First-principles data

* MgZn2WO6 [R3], In substituting for Zn (3-fold site), 1 in 8: AM05 (remark: doubtful: it includes the strain energy of another functional's geometry) ΔE_sub 1.20 eV
* 4Hb-TaSe2 [P63/mmc], Fe substituting for Ta (site 2 of 2), 1 in 12: r2SCAN meta-GGA (remark: doubtful: it includes the strain energy of another functional's geometry) ΔE_sub 2.16 eV
* P3Pd4SbSr2 [No. 115], antimony-site cadmium (Cd_Sb), substitution level 1/4: r2SCAN meta-GGA ΔE_sub 0.25 eV
* LiMnO4 [Cmcm], Na substituting for Li, 1 in 8: HSE06 hybrid DFT ΔE_sub 0.19 eV
* GeSn [No. 2], tin-site aluminum (Al_Sn) (site 2 of 3), substitution level 1/12: PET-MAD-S 1.6 (machine-learned potential) ΔE_sub 0.03 eV
* SSe2Sn2Te [No. 12], tellurium-site antimony (Sb_Te), substitution level 1/4: r2SCAN meta-GGA ΔE_sub 1.20 eV
* As3In4N [No. 38], arsenic-site sulfur (S_As) (site 1 of 2), substitution level 1/12: WC (remark: doubtful: it includes the strain energy of another functional's geometry) ΔE_sub -1.25 eV
* Pd6TaV [No. 123], tantalum-site niobium (Nb_Ta), substitution level 1/4: HSE06 hybrid DFT (remark: doubtful: the cell isn't fully relaxed) ΔE_sub 0.43 eV
* BaCuS3Sc [No. 63], sulfur-site arsenic (As_S) (6-fold site), substitution level 1/18: HSE06 hybrid DFT (remark: doubtful: it includes the strain energy of another functional's geometry) ΔE_sub 3.10 eV
* Pt [I4/mmm], Y substituting for Pt, 1 in 36: r2SCAN meta-GGA ΔE_sub -3.77 eV
* silica [No. 19], silicon-site tellurium (Te_Si) (site 1 of 2), substitution level 1/8: HSE06 hybrid DFT ΔE_sub 7.42 eV
* BBe2F2KO3 [No. 155], potassium-site barium (Ba_K), substitution level 1/4: DFT (PBEsol) ΔE_sub 0.84 eV
* B2 RuV [No. 221], ruthenium-site antimony (Sb_Ru), substitution level 1/16: HSE06 hybrid DFT ΔE_sub 1.17 eV
* rhombohedral double perovskite Ba2BiO6Ta, tantalum-site gallium (Ga_Ta), substitution level 1/4: DFT (PBEsol) ΔE_sub 6.35 eV
* Ag2KRb3Sb2 [No. 6], potassium-site sodium (Na_K), substitution level 1/4: PET-OMAD-S+D3(BJ) (machine-learned potential) ΔE_sub 0.31 eV
* AsNbTe [No. 12], niobium-site molybdenum (Mo_Nb), substitution level 1/10: r2SCAN meta-GGA ΔE_sub 1.46 eV
* Mg2Pt3Ga2 [R-3m], Al substituting for Ga, 1 in 14: TM (remark: doubtful: it includes the strain energy of another functional's geometry) ΔE_sub -0.47 eV
* LaRh2GaGe [I4mm], Cu substituting for Ga, 1 in 5: BLYP (remark: doubtful: it includes the strain energy of another functional's geometry) ΔE_sub 0.98 eV
* As2Ga5P2Sb [No. 5], gallium-site silicon (Si_Ga) (next to 2 As and 2 P), substitution level 1/15: r2SCAN meta-GGA ΔE_sub 1.83 eV
* La6NOSn2 [No. 225], oxygen-site fluorine (F_O), substitution level 1/4: DFT (PBEsol) (remark: doubtful) ΔE_sub 0.85 eV
* HfZrNbN3 [P-6m2], W substituting for Hf, 1 in 8: r2SCAN+SOC (remark: doubtful: it includes the strain energy of another functional's geometry) ΔE_sub 3.45 eV
* IrGe4 [P3121], Bi substituting for Ir, 1 in 6: HSE06 hybrid DFT (remark: doubtful: it includes the strain energy of another functional's geometry) ΔE_sub 4.47 eV
* TiNbW4N6 [Pmm2], S substituting for N (site 1 of 4), 1 in 12: DFT (PBEsol) ΔE_sub 2.17 eV
* Al2GaPSb2 [No. 156], aluminum-site zinc (Zn_Al) (next to 4 Sb), substitution level 1/18: r2SCAN+SOC (remark: doubtful: it includes the strain energy of another functional's geometry) ΔE_sub 0.58 eV